{"formula": "Nb2 S3 Se3 Sn1", "sg": "P3m1", "xc": "r²SCAN+D3(BJ)", "density of states within about 0.2 eV of the Fermi level [states/eV per atom]": 0.476}
{"formula": "NbS", "sg": "P-6m2", "xc": "WC+SOC", "density of states within about 0.2 eV of the Fermi level [states/eV per atom]": 0.636, "mean Fermi velocity [10⁵ m/s]": 5.549}
{"formula": "Cu6 In2 N1", "sg": "Fm3̄m", "xc": "r²SCAN", "remark": "doubtful", "density of states within about 0.2 eV of the Fermi level [states/eV per atom]": 0.458}
{"formula": "Ir1 Mn1 Ni1 Ta1", "sg": "Pmmm", "case": "keeping the VMnIrNi lattice", "xc": "r²SCAN+rVV10", "density of states within about 0.2 eV of the Fermi level [states/eV per atom]": 0.505, "mean Fermi velocity [10⁵ m/s]": 4.481, "spin polarisation near the Fermi level [%]": -54.39, "largest spin moment on one atom [μB]": 2.865}
{"formula": "Fe1 Hf1 Rh2", "sg": "P4/mmm", "xc": "LDA", "remark": "not the ground state; doubtful: it relaxed to a cell whose proportions differ from the given one's by over 8%", "density of states within about 0.2 eV of the Fermi level [states/eV per atom]": 1.169, "mean Fermi velocity [10⁵ m/s]": 3.263, "spin polarisation near the Fermi level [%]": -26.90, "largest spin moment on one atom [μB]": 1.855}
{"formula": "ScZr3N", "sg": "Pm-3m", "xc": "LDA", "density of states within about 0.2 eV of the Fermi level [states/eV per atom]": 0.912}
{"formula": "A15 V3Si", "sg": "Pm-3n", "case": "+0.8% uniaxial strain along [111]", "xc": "AM05", "density of states within about 0.2 eV of the Fermi level [states/eV per atom]": 1.530, "energy relative to the unstrained cell [meV/atom]": 0.235, "uniaxial stress, positive in tension [GPa]": 1.127}
{"formula": "C2 N2 Nb3 V1", "sg": "P4/mmm", "xc": "r²SCAN-L", "density of states within about 0.2 eV of the Fermi level [states/eV per atom]": 0.545}
{"formula": "Ga1 Pd7", "sg": "Fm3̄m", "xc": "LDA", "density of states within about 0.2 eV of the Fermi level [states/eV per atom]": 1.383}
{"formula": "B2 Cr2 In1", "sg": "Cmmm", "xc": "r²SCAN", "density of states within about 0.2 eV of the Fermi level [states/eV per atom]": 0.704}
{"formula": "Au2 Y1 Zn3", "sg": "P6/mmm", "xc": "r²SCAN", "density of states within about 0.2 eV of the Fermi level [states/eV per atom]": 0.382, "Drude plasma energy (mean over directions) [eV]": 4.807, "Drude plasma energy (in the basal plane) [eV]": 4.114, "Drude plasma energy (along c) [eV]": 5.955, "resistivity times mean free path, ρλ (mean over directions) [10⁻¹⁶ Ω m²]": 16.16, "resistivity times mean free path, ρλ (in the basal plane) [10⁻¹⁶ Ω m²]": 18.96}
{"formula": "Au1 C2 Ti4 Zn1", "sg": "P6̄m2", "xc": "AM05", "remark": "doubtful: the average over energy may be far from the value at the Fermi level itself, and can even change the other way", "density of states within about 0.2 eV of the Fermi level [states/eV per atom]": 0.720}
{"formula": "Cu1 Ni1", "sg": "Pm3̄m", "xc": "LDA", "density of states within about 0.2 eV of the Fermi level [states/eV per atom]": 1.614, "mean Fermi velocity [10⁵ m/s]": 1.896, "spin polarisation near the Fermi level [%]": -35.82, "largest spin moment on one atom [μB]": 0.164}
{"formula": "Cu1 Ir1 Sc2", "sg": "Fm3̄m", "xc": "revTPSS", "density of states within about 0.2 eV of the Fermi level [states/eV per atom]": 0.597, "mean Fermi velocity [10⁵ m/s]": 4.881}
{"formula": "Si1 Te2", "sg": "Ibam", "case": "at 6 GPa", "xc": "HSE06+D3(BJ)", "density of states within about 0.2 eV of the Fermi level [states/eV per atom]": 0.153}
{"formula": "Ga1 Ge2 In1 Sr2 Zn4", "sg": "Amm2", "xc": "PBEsol+D3(BJ)", "density of states within about 0.2 eV of the Fermi level [states/eV per atom]": 0.244}
{"formula": "Hf2 S1 Se2 Te1", "sg": "P3m1", "case": "uniaxially strained by +1.5% along [112̄0], zero transverse strain", "xc": "BEEF-vdW", "density of states within about 0.2 eV of the Fermi level [states/eV per atom]": 0.217, "energy relative to the unstrained cell [meV/atom]": 1.503, "uniaxial stress, positive in tension [GPa]": 1.301}
{"formula": "AlNb5", "sg": "Cmmm", "case": "at 7.5 GPa", "xc": "r²SCAN", "density of states within about 0.2 eV of the Fermi level [states/eV per atom]": 0.819}
{"formula": "ordered WSi₀.₅Ge₁.₅", "sg": "C2", "xc": "r²SCAN", "density of states within about 0.2 eV of the Fermi level [states/eV per atom]": 0.395, "Drude plasma energy (mean over directions) [eV]": 3.720, "resistivity times mean free path, ρλ (mean over directions) [10⁻¹⁶ Ω m²]": 17.90}
{"formula": "Ga2 Sn1 Zn2", "sg": "P3̄m1", "xc": "GGA-PBEsol", "density of states within about 0.2 eV of the Fermi level [states/eV per atom]": 0.387, "Drude plasma energy (mean over directions) [eV]": 9.290, "Drude plasma energy (in the basal plane) [eV]": 8.625, "Drude plasma energy (along c) [eV]": 10.49, "resistivity times mean free path, ρλ (mean over directions) [10⁻¹⁶ Ω m²]": 7.694, "resistivity times mean free path, ρλ (in the basal plane) [10⁻¹⁶ Ω m²]": 8.857}
{"formula": "Ag1 Ru2 W1", "sg": "Cmcm", "xc": "GGA-PBEsol", "density of states within about 0.2 eV of the Fermi level [states/eV per atom]": 1.018, "shear modulus (Hill average) [GPa]": 88.63, "Young's modulus (Hill average) [GPa]": 238.7, "Poisson's ratio (Hill average)": 0.346, "longitudinal speed of sound in a polycrystal [km/s]": 5.168, "transverse speed of sound in a polycrystal [km/s]": 2.506}
{"formula": "Cu7In", "sg": "Fm-3m", "xc": "r²SCAN", "density of states within about 0.2 eV of the Fermi level [states/eV per atom]": 0.229}
{"formula": "Au1 Ti1", "sg": "P4/mmm", "xc": "HSE06", "density of states within about 0.2 eV of the Fermi level [states/eV per atom]": 0.896, "mean Fermi velocity [10⁵ m/s]": 5.625}
{"formula": "CsCl-type FeV", "case": "biaxially strained by -3% in the (001) plane", "xc": "rSCAN", "remark": "doubtful", "density of states within about 0.2 eV of the Fermi level [states/eV per atom]": 0.931, "mean Fermi velocity [10⁵ m/s]": 3.609, "spin polarisation near the Fermi level [%]": 31.94, "largest spin moment on one atom [μB]": 2.142, "energy relative to the unstrained cell [meV/atom]": 16.03, "mean in-plane stress, positive in tension [GPa]": -8.021, "experimental value": "unstrained FeV (CsCl type, ordered, Pm-3m): ordered moment 1.14 μB (for Fe, approximate, derived from sublattice moments of 80% ordered sample)"}
{"formula": "Au1 Ca2 Cu1", "sg": "Fm3̄m", "xc": "r²SCAN", "density of states within about 0.2 eV of the Fermi level [states/eV per atom]": 0.700, "mean Fermi velocity [10⁵ m/s]": 6.311, "Drude plasma energy (mean over directions) [eV]": 6.345, "resistivity times mean free path, ρλ (mean over directions) [10⁻¹⁶ Ω m²]": 9.311}
{"formula": "B1 In1 N1 P1", "sg": "Pmc2₁", "xc": "GGA-PBEsol", "density of states within about 0.2 eV of the Fermi level [states/eV per atom]": 0.104}
{"formula": "Au1 Ba1 Sn1", "sg": "P6₃/mmc", "xc": "r²SCAN", "density of states within about 0.2 eV of the Fermi level [states/eV per atom]": 0.926, "Drude plasma energy (mean over directions) [eV]": 4.121, "Drude plasma energy (in the basal plane) [eV]": 4.949, "Drude plasma energy (along c) [eV]": 1.402, "resistivity times mean free path, ρλ (mean over directions) [10⁻¹⁶ Ω m²]": 16.13, "resistivity times mean free path, ρλ (in the basal plane) [10⁻¹⁶ Ω m²]": 11.69}
{"formula": "As1 Cu1 Ni1", "sg": "P4/nmm", "xc": "r²SCAN", "density of states within about 0.2 eV of the Fermi level [states/eV per atom]": 0.644, "Drude plasma energy (mean over directions) [eV]": 5.548, "Drude plasma energy (in the basal plane) [eV]": 5.676, "Drude plasma energy (along c) [eV]": 5.283, "resistivity times mean free path, ρλ (mean over directions) [10⁻¹⁶ Ω m²]": 8.278, "resistivity times mean free path, ρλ (in the basal plane) [10⁻¹⁶ Ω m²]": 7.852}
{"formula": "Al1 Sn1 Y1", "sg": "P6̄m2", "case": "keeping the LaAlSn lattice", "xc": "SCAN", "density of states within about 0.2 eV of the Fermi level [states/eV per atom]": 0.365, "mean Fermi velocity [10⁵ m/s]": 4.506}
{"formula": "Ag1 Ba2", "sg": "R3̄m", "xc": "PBEsol+SOC", "density of states within about 0.2 eV of the Fermi level [states/eV per atom]": 1.038, "mean Fermi velocity [10⁵ m/s]": 3.515}
{"formula": "Heusler CrFe2Ga", "sg": "Fm-3m", "xc": "PBEsol+SOC", "remark": "doubtful: the run may have ended in a false, metastable or unconverged electronic or spin state", "density of states within about 0.2 eV of the Fermi level [states/eV per atom]": 1.748, "largest spin moment on one atom [μB]": 0.311, "largest orbital moment on one atom, in size [μB]": 0.007}
{"formula": "BaY", "sg": "P-3m1", "xc": "WC", "density of states within about 0.2 eV of the Fermi level [states/eV per atom]": 1.455}